Simulation summary

| Formula | Symmetry | System | Functional | Remark | Result | expt. |
|---|---|---|---|---|---|---|
| tetragonal VPd2Cu | P4/mmm, #123 | - | GGA-PBEsol | without LO-TO splitting | top optical phonon 267 cm⁻¹ | - |
| tetragonal TaVNbRu | P4mm, #99 | - | r²SCAN | without LO-TO splitting | top optical phonon 281 cm⁻¹ | - |
| orthorhombic W3Ta2Mo7 | Immm, #71 | - | PET-OMAD-S (machine-learned potential) | - | bulk modulus 258 GPa | - |
| hcp Ru | P63/mmc, #194 | -1.5% uniaxial strain along [0001] | HSE | - | density of states within about 0.2 eV of the Fermi level 0.611 states/eV per atom; mean Fermi velocity 8.303 10⁵ m/s; uniaxial stress, positive in tension -10.73 GPa | - |
| CsCuSe | Cmcm | +2.4% uniaxial strain along [100] | MACE-MPA-0+D3(BJ) (machine-learned potential) | without LO-TO splitting | top optical phonon 325 cm⁻¹ | - |
| fergusonite LuNbO4 | C2/c | +1% biaxial strain in the (001) plane | r²SCAN | - | volume 12.0 Å³ per atom | - |
| IrPdMg2 | Fm-3m | - | r²SCAN | - | energy of formation -0.52 eV per atom | - |
| tetragonal LaTaO4 | I41/a, #88 | +3.6% biaxial strain in the (001) plane, other dimensions held | HSE | - | lowest optical phonon at the zone centre (negative if imaginary) 85.31 cm⁻¹ | - |
| CsPbIrH6 | P3m1 | - | GGA-PBEsol | - | volume 15.0 Å³ per atom | - |
| monoclinic Cu2ZnIn2Se2S3 | Cm, #8 | - | SCAN+rVV10 | doubtful: it includes the strain energy of another functional's geometry | energy of mixing from Cu2ZnIn2S5 and Cu2ZnIn2Se5 in the Cm structure 3.139 meV/atom | - |
| monoclinic Ti3C2 | C2/m, #12 | - | GGA-PBEsol | - | electron-phonon coupling constant λ 0.221; electrons' mean free path at 300 K 9.581 nm | - |
| tetragonal BaHgAsH | P4/nmm, #129 | - | LDA | - | volume 20.9 Å³ per atom | - |
| TlAlPAs | Cm | - | LDA | - | energy of formation -0.17 eV per atom | - |
| trigonal Ag2AuSn2 | P3m1, #156 | - | r²SCAN | - | density of states within about 0.2 eV of the Fermi level 0.341 states/eV per atom; Drude plasma energy (mean over directions) 6.196 eV; Drude plasma energy (in the basal plane) 6.744 eV; Drude plasma energy (along c) 4.918 eV; resistivity times mean free path, ρλ (mean over directions) 13.85 10⁻¹⁶ Ω m²; resistivity times mean free path, ρλ (in the basal plane) 12.01 10⁻¹⁶ Ω m² | - |
| post-aragonite SrCO3 | Pmmn | - | r²SCAN | - | energy of formation -2.40 eV per atom | SrCO3 (strontianite, Pnma): formation enthalpy -1218 kJ/mol, or -2.525 eV/atom (298 K) |
| InAl2N3 | P3m1 | +1% uniaxial strain along [0001] | DD-PBE0 | - | computed smallest direct gap 2.327 eV | - |